Relaxed structures from a DFT study of these cases:
- interstitial N in Re (P63/mmc)
- a neutral Re vacancy in Re (P63/mmc)
- N trapped at a vacancy in Re (P63/mmc)
- N migration by the interstitial mechanism in Re (P63/mmc)

They can include metastable forms, forms that only their symmetry keeps from distorting, and reference structures, such as a clean host or a free molecule. Many lattices were held, and may come from another functional. Learned potentials proposed many of the starting structures, and made any amorphous part.

A supercell (1 N and 96 Re atoms), relaxed in r2SCAN:
97
Lattice="11.0599 0 0 -5.53 9.5782 0 0 0 13.4224" pbc="T T T"
Re -0.022 1.609 1.104
Re 5.548 1.61 1.1
Re 8.293 1.599 1.115
Re 2.763 1.707 1.096
Re -1.386 3.992 1.115
Re 1.373 4.001 1.117
Re 4.153 4.001 1.116
Re 6.912 3.991 1.119
Re -2.768 6.363 1.1
Re 0.002 6.372 1.117
Re 2.763 6.386 1.115
Re 5.524 6.376 1.116
Re -4.244 8.726 1.097
Re -1.292 8.727 1.1
Re 1.395 8.785 1.116
Re 4.134 8.783 1.117
N 2.765 -0.001 2.237
Re 6.925 0.796 3.357
Re 9.665 0.793 3.358
Re 1.291 0.851 3.375
Re 4.243 0.852 3.378
Re -0.003 3.206 3.358
Re 2.767 3.216 3.374
Re 5.535 3.203 3.358
Re 8.296 3.192 3.36
Re -1.374 5.578 3.357
Re 1.385 5.587 3.36
Re 4.146 5.588 3.356
Re 6.906 5.578 3.358
Re -2.764 7.872 3.379
Re 0.021 7.97 3.37
Re 2.766 7.98 3.36
Re 5.511 7.968 3.374
Re -0.012 1.603 5.606
Re 2.761 1.61 5.587
Re 5.535 1.603 5.608
Re 8.292 1.597 5.594
Re -1.384 3.993 5.594
Re 1.375 3.992 5.597
Re 4.148 3.992 5.597
Re 6.912 3.991 5.594
Re -2.769 6.377 5.608
Re -0.004 6.383 5.595
Re 2.762 6.387 5.592
Re 5.529 6.384 5.597
Re -4.162 8.776 5.587
Re -1.378 8.777 5.588
Re 1.382 8.785 5.595
Re 4.143 8.786 5.597
Re 1.384 0.797 7.834
Re 4.15 0.801 7.835
Re 6.916 0.798 7.837
Re 9.676 0.799 7.837
Re -0.002 3.193 7.837
Re 2.766 3.189 7.829
Re 5.532 3.194 7.835
Re 8.294 3.193 7.837
Re -1.381 5.584 7.838
Re 1.382 5.587 7.825
Re 4.146 5.588 7.826
Re 6.912 5.585 7.835
Re -2.766 7.978 7.834
Re -0.005 7.985 7.829
Re 2.765 7.983 7.825
Re 5.534 7.983 7.829
Re 0.005 1.593 10.069
Re 2.765 1.6 10.063
Re 5.525 1.595 10.069
Re 8.294 1.596 10.072
Re -1.383 3.992 10.072
Re 1.38 3.995 10.06
Re 4.147 3.994 10.062
Re 6.914 3.99 10.071
Re -2.767 6.39 10.069
Re 0.001 6.385 10.06
Re 2.765 6.385 10.06
Re 5.528 6.384 10.062
Re -4.151 8.778 10.063
Re -1.385 8.781 10.063
Re 1.383 8.779 10.061
Re 4.143 8.78 10.06
Re 1.377 0.801 12.309
Re 4.161 0.802 12.31
Re 6.917 0.793 12.3
Re 9.677 0.794 12.302
Re 0.003 3.195 12.302
Re 2.768 3.201 12.29
Re 5.53 3.195 12.301
Re 8.297 3.191 12.305
Re -1.376 5.586 12.3
Re 1.384 5.586 12.303
Re 4.147 5.588 12.304
Re 6.911 5.586 12.3
Re -2.762 7.968 12.31
Re 0.011 7.975 12.291
Re 2.767 7.981 12.303
Re 5.524 7.975 12.29

A supercell (1 N and 95 Re atoms), relaxed in r2SCAN:
96
Lattice="11.0599 0 0 -5.53 9.5782 0 0 0 13.4224" pbc="T T T"
N 1.319 2.358 0.076
Re 5.545 1.597 1.12
Re 8.332 1.57 1.12
Re -1.389 4.017 1.138
Re 4.166 4.005 1.13
Re 6.901 3.994 1.113
Re -2.772 6.384 1.117
Re -0.008 6.398 1.117
Re 2.773 6.401 1.12
Re 5.527 6.371 1.112
Re -4.132 8.764 1.14
Re -1.377 8.768 1.119
Re 1.381 8.781 1.118
Re 4.139 8.828 1.119
Re 2.816 1.546 1.158
Re 1.367 4.065 1.159
Re 1.351 0.814 3.347
Re 9.723 0.821 3.301
Re -0.003 3.154 3.342
Re 2.787 3.202 3.339
Re 4.166 0.793 3.364
Re 6.921 0.803 3.355
Re 5.54 3.195 3.355
Re 8.298 3.2 3.354
Re -1.383 5.601 3.355
Re 1.387 5.601 3.363
Re 4.153 5.594 3.356
Re 6.908 5.584 3.353
Re -2.751 7.979 3.357
Re 0.011 7.987 3.359
Re 2.771 7.987 3.357
Re 5.538 7.98 3.35
Re 2.757 1.591 5.563
Re 5.532 1.593 5.596
Re 8.305 1.593 5.556
Re -1.377 3.982 5.552
Re 1.378 3.987 5.561
Re 4.144 3.988 5.606
Re 6.915 3.988 5.601
Re -2.763 6.387 5.585
Re 0 6.386 5.602
Re 2.763 6.389 5.596
Re 5.53 6.386 5.601
Re -4.154 8.784 5.552
Re -1.379 8.78 5.601
Re 1.383 8.779 5.603
Re 4.149 8.791 5.555
Re 0 1.593 5.706
Re 1.392 0.791 7.824
Re 4.14 0.803 7.828
Re 6.914 0.804 7.827
Re 9.672 0.793 7.845
Re 0.005 3.203 7.821
Re 2.758 3.189 7.817
Re 5.529 3.19 7.829
Re 8.298 3.189 7.817
Re -1.389 5.585 7.82
Re 1.385 5.58 7.827
Re 4.144 5.584 7.83
Re 6.909 5.584 7.824
Re -2.767 7.976 7.82
Re -0.002 7.982 7.836
Re 2.769 7.979 7.827
Re 5.528 7.982 7.818
Re -0.01 1.594 10.003
Re 2.766 1.58 10.101
Re 5.528 1.59 10.07
Re 8.293 1.591 10.097
Re -1.401 3.989 10.074
Re 1.368 3.998 10.103
Re 4.139 3.988 10.053
Re 6.906 3.986 10.053
Re -2.768 6.384 10.065
Re -0.007 6.379 10.056
Re 2.757 6.388 10.067
Re 5.523 6.381 10.053
Re -4.161 8.766 10.073
Re -1.389 8.774 10.061
Re 1.378 8.779 10.064
Re 4.141 8.78 10.094
Re 1.366 0.739 12.292
Re 4.16 0.787 12.302
Re 6.906 0.797 12.305
Re 9.655 0.782 12.304
Re -0.062 3.204 12.304
Re 2.812 3.22 12.302
Re 5.537 3.194 12.3
Re 8.304 3.195 12.306
Re -1.388 5.597 12.297
Re 1.377 5.601 12.297
Re 4.151 5.591 12.296
Re 6.907 5.584 12.301
Re -2.759 7.973 12.3
Re 0.002 7.982 12.294
Re 2.762 7.977 12.305
Re 5.538 7.987 12.312
